crystal, system, method, remark, result
(101)-oriented alpha-cristobalite SiO2 with 4.9 Q3 Si-OH surface sites per nm², "band of the antisymmetric deformation of CH3 bonded to N (4 modes per cell) at the reacting site before the step O-Hf(C5H5)(NMe2)(OH)* + H2O → O-Hf(C5H5)(OH)2* + HNMe2 (earlier: HfCp(NMe2)3 binds at O-H and loses NMe2 as HNMe2, then H2O replaces the grafted group's NMe2 with OH, releasing HNMe2), 1.6 nm² cell", rev-vdW-DF2, such values missed their lab check in r2SCAN+rVV10, intensity-weighted average harmonic wavenumber 1440 cm^-1
m-HfO2, "Zr_Hf-Sc_Hf complex, charge +1, spin 1, about C1 symmetry, nucleus: Sc with 7 O at 2.11 to 2.21 Å, part of the defect, 2.16 Å from the atom with the most spin", r2SCAN on HSE06 geometries, transition-metal guests' couplings missed their lab check, Fermi contact hyperfine coupling of ⁴⁵Sc -13.6 MHz; anisotropic hyperfine constant b of ⁴⁵Sc (A∥ = a + 2b) 0.42 MHz